DFT results

compound  system  functional  remark  Ti(film)–O(electrode) contacts per unit interface area [per nm²]  shortest distance from a film titanium atom to an electrode oxygen atom [Å]  average contact length d$_{avg}$ from titanium in the film to oxygen in the electrode [Å]  O(film)–Sr(electrode) contacts per unit interface area [per nm²]  shortest distance from a film oxygen atom to an electrode strontium atom [Å]  average contact length d$_{avg}$ from oxygen in the film to strontium in the electrode [Å]
a shorted capacitor of tetragonal (P4mm) BaTiO3 (001) between SrO-ended SrRuO3(001) electrodes  17 cation planes thick, ending in TiO2, at -2.2% biaxial strain, cubic perovskite SrRuO3 strained to fit the film, abrupt single-domain model, at the interface that the polarization points away from  r2SCAN+rVV10  not checked against measurements  6.6  2.08  2.08  26.6  2.65  2.65